{"formula": "Rh_1 on Mo(100)", "xc": "DFT-PBEsol", "distance to the nearest Mo atom (at the easiest hop's saddle) [Å]": 2.36, "height above the clean surface's outermost atom (at the easiest hop's saddle) [Å]": 1.89, "Bader charge (at the easiest hop's saddle) [e]": -0.57, "magnitude of its Hirshfeld spin moment (at the easiest hop's saddle) [μB]": 0.00}